Simulation summary

A native Sr interstitial in Sr₃BiN (strontium bismuth nitride) (Pm3̄m) was studied in HSE06 hybrid DFT (remark: further charges may be stable), where its ε(2+/+) − E_v equals 0.90 eV, its E_c − ε(2+/+) equals 0.02 eV, its ε(+/0) − E_v equals 0.92 eV and its E_c − ε(+/0) equals 0.00 eV.

aragonite calcium carbonate was studied in r2SCAN with HSE06 band edges (remark: only lower bounds), where its Fermi-level limit for hole doping measured upward from the top of the valence band equals 0.54 eV and its n-type pinning energy below the conduction band minimum equals 1.27 eV.